{"compound": "rhombohedral FeNi2Al4", "space_group": "R-3m, #166", "method": "r2SCAN", "unscreened intraband plasma energy [eV]": 3.17, "lowest plasmon energy [eV]": 17.87, "−ε′/ε″ (633 nm)": 0.19, "solar-weighted absorptance of an optically thick sample [%]": 45, "daylight transmittance of a 10 nm film [%]": 30, "average interband ε₂ between 800 and 2500 nm": 36}